With GAM, we obtain for a 2D form of PbSnSSe [Pm] (1-layer) (remark: doubtful) an ionization potential of 4.81 eV.

Calculations on the (100) surface of strontium zinc oxide (SrZnO2) [Pnma] (14.5 Å thick film) with HSE03 yield an ionization potential of 5.79 eV.

Calculations on ordered Cd0.4Hg0.6Te(100) surface [Imm2] (6.9 Å thick film) with BEEF-vdW yield an ionization potential of 5.26 eV.

Calculations on a 2D form of zirconium titanium tin sulfide (ZrTi2Sn2S10) [C2/m] (N = 2 layers) with HSE06+D3(BJ) yield an ionization potential of 7.04 eV.

With WC, we obtain for the (110) surface of iron(II) fluoride (FeF2) [C2/m] (3.7 Å thick film) (remark: not the ground state) an ionization potential of 4.92 eV.

Calculations on the (100) surface of cesium silver sulfide (CsAgS3) [C2/c] (11.2 Å thick film) with DFT-r2SCAN yield an ionization potential of 5.00 eV.

With DFT-PBEsol, we obtain for the (001) surface of cesium aluminum selenide (CsAlSe2) [C2/c] (5.5 Å thick film) an ionization potential of 4.75 eV.

With r2SCAN+D3(BJ), we obtain for the (110) surface of indium gallium aluminum phosphide (InGaAlP3) [Cmc21] (7.7 Å thick film) an ionization potential of 5.76 eV.

With DFT-HSE06, we obtain for the (010) surface of hafnium manganese oxide (HfMnO4) [P2/c] (10.3 Å thick film) (remark: not the ground state) an ionization potential of 8.50 eV.

Calculations on the (010) surface of Ga2O3 [Pbcn] (7.5 Å film) with DFT-r2SCAN yield an ionization potential of 6.83 eV.

With DFT (LDA), we obtain for Ag2SiSe3(100) surface [Cmc21] (12.0 Å thick film) an ionization potential of 5.62 eV.

Calculations on lutetium cobaltite perovskite(100) surface (5.4 Å thick film) with DFT-PBEsol yield an ionization potential of 4.71 eV.

With DFT (LDA), we obtain for a sheet of SiSb2Te4 [R-3m] (1 layer) an ionization potential of 4.93 eV.

With DFT (LDA), we obtain for a (100) film of CsAgBr2 (about 10 Å thick) an ionization potential of 5.59 eV.

Calculations on In2SnTeO8(010) surface [Cmmm] (10.5 Å thick film) with DFT-HSE06 yield an ionization potential of 8.49 eV.

With DFT (LDA), we obtain for a 2D form of Mo2SSeTe2 [C2/m] (1-layer) (remark: doubtful) an ionization potential of 5.74 eV.

Calculations on Cs2PbCl2At2(100) surface [I4/mmm] (8.5 Å thick film) with DFT-r2SCAN yield an ionization potential of 5.17 eV.

With AM05, we obtain for KScSeTe(11-20) surface [R3m] (6.1 Å thick film) an ionization potential of 3.97 eV.

Calculations on the (100) surface of In5As2Sb3 [Imm2] (9.0 Å film) with PBEsol+D3 yield an ionization potential of 4.66 eV.

With DFT (LDA), we obtain for a (10-10) surface slab of rubidium oxide (Rb2O) (≈14-Å-thick layer) an ionization potential of 2.08 eV.

Calculations on a 2D form of copper chromium sulfide (Cu2CrS4) [P-42m] (N = 3 layers) with mTASK yield an ionization potential of 5.51 eV.

Calculations on ordered PbSe0.5Te0.5(010) surface [Pmn21] (12.6 Å thick film) with DFT-r2SCAN (remark: doubtful: the cell's symmetry or starting geometry may have kept it from a lower structure) yield an ionization potential of 4.59 eV.

Calculations on the (010) surface of silver mercury indium sulfide (AgHg2InS4) [Cm] (6.2 Å thick film) with DFT (LDA) yield an ionization potential of 5.58 eV.

With HISS, we obtain for the (100) surface of barium lanthanum iron oxide (BaLaFeO4) [I4mm] (3.8 Å thick film) (remark: doubtful: this k-mesh is coarse for a metal) an ionization potential of 5.97 eV.